Calculated properties

Calculations on a free-standing (011) film of 4 cation layers cut from polar orthorhombic (Pca21) HfO2 (polar axis c, with 3 H2O taken up on each face and 1 × (H⁺ taken off on the positive face and H⁺ added on the negative face) per 37 Å² cell) with one-shot HSE06 on r2SCAN+rVV10 orbitals and geometries (remark: this method missed its lab check; some molecules are loosely bound and turn easily; sensitive to the arrangement of H; the k-mesh can miss a band edge) yield an ionisation energy from the bulk band edge (polarisation's positive face) of 7.37 eV and an ionisation energy from the bulk band edge (polarisation's negative face) of 7.51 eV.

Calculations on a free-standing (010) film of 6 cation layers cut from antipolar orthorhombic (Pbca) ZrO2 (indexed on a 10.1 × 5.3 × 5.1 Å cell, bare) with one-shot HSE06 on r2SCAN+rVV10 orbitals and geometries (remark: not checked against measurements; the k-mesh can miss a band edge) yield an E_vac − E_VBM averaged over both surfaces of 8.92 eV, an electron affinity averaged over both surfaces of 4.07 eV and a calculated energy band gap (counting any surface states) of 4.85 eV.

With HSE06 on r2SCAN+rVV10 geometries, we obtain for an unsupported (100) thin film of brookite-phase TiO₂ with 6 cation layers (hkl for a 9.2 × 5.4 × 5.1 Å cell, surface substitution of 1 × (2 N for 3 O) per 28 Å² cell per side) (remark: not checked against measurements; the k-mesh can miss a band edge) an E_vac − E_VBM averaged over both surfaces of 7.01 eV, an electron affinity averaged over both surfaces of 3.66 eV and a calculated energy band gap (counting any surface states) of 3.36 eV.

Calculations on a free-standing (01-12) film of 8 cation layers cut from α (corundum, R-3c) Ga2O3 (indexed on a 5.0 × 5.0 × 13.4 Å cell, with 1 H2O taken up on each face per 27 Å² cell) with r2SCAN+rVV10 (remark: the same calculation in HSE06 missed its lab check; sensitive to the arrangement of H; the k-mesh can miss a band edge) yield an average bulk-referenced IP of the two surfaces of 7.07 eV.

Calculations on an unsupported 6-cation-layer Hf₀.₅Zr₀.₅O₂ (100) slab cleaved from the antipolar Pbca phase (Miller indices referred to a 10.0 × 5.2 × 5.1 Å cell, alternating Hf and Zr planes, 2 O replaced by NH per 27 Å² cell on each surface) with r2SCAN+rVV10 (remark: not checked against measurements; sensitive to the arrangement of H; the k-mesh can miss a band edge) yield an E_vac − E_VBM averaged over both surfaces of 5.64 eV, an electron affinity averaged over both surfaces of 1.90 eV and a calculated energy band gap (counting any surface states) of 3.73 eV.

Calculations on a free-standing rock-salt (Fm-3m) ZnO(100) slab with 12 cation layers (before adsorption) with one-shot HSE06 on r2SCAN+rVV10 orbitals and geometries (remark: not checked against measurements; the k-mesh can miss a band edge) yield an E_vac − E_VBM averaged over both surfaces of 6.20 eV, an electron affinity averaged over both surfaces of 3.61 eV and a calculated energy band gap (counting any surface states) of 2.59 eV.

With r2SCAN+rVV10, we obtain for a free-standing (010) film of 5 cation layers cut from θ (C2/m) Al2O3 (indexed on a 11.8 × 2.9 × 5.6 Å cell, bare) (remark: the same calculation in HSE06 missed its lab check; it may have no barrier to the lower form; only metastable; the k-mesh can miss a band edge) an ionization energy (IE) from the bulk VBM to the higher of the two faces' vacuum levels of 8.32 eV and a bulk-referenced ionization potential on the side with the lower vacuum level of 7.39 eV.

With one-shot HSE06 on r2SCAN+rVV10 orbitals and geometries, we obtain for a free-standing (01-11) film of 6 cation layers cut from hexagonal (P-3m1) La2O3 (indexed on a 3.9 × 3.9 × 6.1 Å cell, bare) (remark: this method missed its lab check; the k-mesh can miss a band edge) an average bulk-referenced IP of the two surfaces of 5.97 eV.

With HSE06 on r2SCAN+rVV10 geometries, we obtain for a free-standing (100) film of 4 cation layers cut from rutile (P42/mnm) SnO2 (bare) (remark: not checked against measurements; the k-mesh can miss a band edge) an E_vac − E_VBM averaged over both surfaces of 9.16 eV, an electron affinity averaged over both surfaces of 6.01 eV and a calculated energy band gap (counting any surface states) of 3.15 eV.

Calculations on a free-standing wurtzite (P6_3mc) GaN(112̄0) slab with 10 cation layers (each surface carrying 1 added HF per 29 Å²) with one-shot HSE06 on r2SCAN+rVV10 orbitals and geometries (remark: this method missed its lab check; sensitive to the arrangement of H; the k-mesh can miss a band edge) yield an average bulk-referenced IP of the two surfaces of 7.56 eV.

With r2SCAN+rVV10, we obtain for a t-ZrO₂ (101) slab in vacuum (P42/nmc, 6 cation layers) (bare slab with 2 Y replacing Zr in the second cation layer and 1 oxygen vacancy per 45 Å² in-plane cell, indices in the 3.6 × 3.6 × 5.2 Å basis) (remark: not checked against measurements; the k-mesh can miss a band edge) an ionisation energy I for the face near the dopant sites of 6.11 eV, an IP (far surface) of 7.15 eV, an E_vac − E_CBM at the surface near the dopants of 1.98 eV, an electron affinity χ on the far side of the film of 3.01 eV and a calculated energy band gap (counting any surface states) of 4.14 eV.

With r2SCAN+rVV10, we obtain for a free-standing rock-salt (Fm-3m) AlN(110) slab with 9 cation layers (before adsorption) (remark: not checked against measurements; the k-mesh can miss a band edge) an E_vac − E_VBM averaged over both surfaces of 4.75 eV, an electron affinity averaged over both surfaces of 3.16 eV and a calculated energy band gap (counting any surface states) of 1.58 eV.